Calculated properties

compound, symmetry, method, result
CrFe2, P-3m1, r2SCAN, bulk modulus K 192 GPa
AgScP2O7, P2_1/c, r2SCAN, silver 4d occupation number per atom 9.9; normalized first moment of the occupied Ag 4d projected density of states about the VBM -0.79 eV; scandium 3d occupation number per atom 1.1; normalized first moment of the occupied Sc 3d projected density of states about the VBM -4.09 eV; phosphorus 3p occupation number per atom 1.1; normalized first moment of the occupied P 3p projected density of states about the VBM -5.82 eV
SrPt2AlSn, P4/nmm, r2SCAN, L* 80; CIELAB a* 3; color parameter b* 12; CIELAB chroma 12
Ag2Zn3Al4, P3m1, r2SCAN, product of resistivity and electron mean free path along the least favourable axis 15.3 ×10⁻¹⁶ Ω m²